Calculated properties

Task: estimate the optB86b-vdW result for a Sn(Bi) center in Mg₂ScBiO₆ (R3, no. 146) (1 out of 4).
Answer: net magnetic moment of the simulation cell (spin only) 0.999 μ_B and largest single-site spin moment (m_max) 0.119 μ_B

Task: estimate the r2SCANh result for a Bi(Mg) center in Mg₂AgInS₄ (I4̄2m, no. 121) (1 out of 10) (remark: doubtful).
Answer: net magnetic moment of the simulation cell (spin only) 1 μ_B

Task: estimate the PBEsol result for a Cd(In) center (next to 3 P and 1 Sb) in In₂Al₄P₃Sb₃ (P3m1, no. 156) (1 out of 8) (remark: doubtful: the moment doesn't fit the electron count, so bands are partly filled on this k-mesh).
Answer: net magnetic moment of the simulation cell (spin only) 0.555 μ_B and largest single-site spin moment (m_max) 0.066 μ_B

Q: What does WC give for a neutral V(I) center (site 3 of 3) in ordered Rb₀.₈K₀.₂I (Immm, no. 71) (supercell of 30 atoms) (remark: doubtful)?
A: The net magnetic moment of the simulation cell (spin only) is 0.000 μ_B and the largest single-site spin moment (m_max) is 0.000 μ_B.

Task: estimate the PBEsol result for a Si(Mg) center in wolframite-type magnesium molybdate (doped with 25% silicon) (remark: doubtful: the cells may be in different spin or electronic states, so their differences needn't come from the stated change).
Answer: net magnetic moment of the simulation cell (spin only) 0.003 μ_B and largest single-site spin moment (m_max) 0.295 μ_B

Q: What does DSH give for a Cu(Zn) center in ordered Cd₀.₅Zn₀.₅I₂ (P4̄m2, no. 115) (1 out of 4) (remark: doubtful)?
A: The net magnetic moment of the simulation cell (spin only) is 1 μ_B and the largest single-site spin moment (m_max) is 0.170 μ_B.

Task: estimate the WC result for a Bi(Cu) center in delafossite copper aluminum oxide (R3̄m, no. 166) (1 out of 13).
Answer: net magnetic moment of the simulation cell (spin only) 1.999 μ_B and largest single-site spin moment (m_max) 0.491 μ_B

Q: What does AM05 give for a neutral Hᵢ center in NaBe₄As₃ (P4/mmm, no. 123) (supercell of 64 atoms)?
A: The net magnetic moment of the simulation cell (spin only) is 0.980 μ_B.

Task: estimate the HSE06+D3(BJ) result for a W(Mo) center in ZrMo₂VS₈ (Imm2, no. 44) (1 out of 4).
Answer: net magnetic moment of the simulation cell (spin only) 2.2 μ_B and largest single-site spin moment (m_max) 1.101 μ_B

Task: estimate the PBEsol result for a neutral V(Ag) center in a sheet of Ag₂RuBr₆ (supercell of 36 atoms).
Answer: net magnetic moment of the simulation cell (spin only) 9 μ_B and largest single-site spin moment (m_max) 1.104 μ_B

Task: estimate the r2SCAN+rVV10 result for a neutral V(Na) center (4-fold site) in Na₄AuCoO₅ (Cmcm, no. 63) (supercell of 44 atoms).
Answer: net magnetic moment of the simulation cell (spin only) 17 μ_B and largest single-site spin moment (m_max) 2.944 μ_B

Task: estimate the r2SCAN+D4 result for O substituting for F (next to 1 Ga) in MgAg2GaF7 (Imma) (1 in 28).
Answer: net magnetic moment of the simulation cell (spin only) 1 μ_B and largest single-site spin moment (m_max) 0.345 μ_B

Q: What does HISS give for a Fe(Mn) center (site 1 of 2) in Mn₃Rh₂Se₈ (C2/m, no. 12) (1 out of 6) (remark: not the ground state)?
A: The net magnetic moment of the simulation cell (spin only) is 21 μ_B and the largest single-site spin moment (m_max) is 4.623 μ_B.

Task: estimate the LDA result for a Si(O) center (site 3 of 3) in molybdenum trioxide-II (1 out of 24) (remark: doubtful).
Answer: net magnetic moment of the simulation cell (spin only) 0.444 μ_B and largest single-site spin moment (m_max) 0.039 μ_B

Task: estimate the r2SCAN result for a Se(S) center (site 1 of 4) in Zr₂TiVS₈ (P3̄m1, no. 164) (1 out of 24).
Answer: net magnetic moment of the simulation cell (spin only) 3 μ_B and largest single-site spin moment (m_max) 1.350 μ_B

Q: What does PBEsol give for an Al(P) center in CuPN₂ (I4̄2d, no. 122) (1 out of 8)?
A: The net magnetic moment of the simulation cell (spin only) is 2 μ_B and the largest single-site spin moment (m_max) is 0.204 μ_B.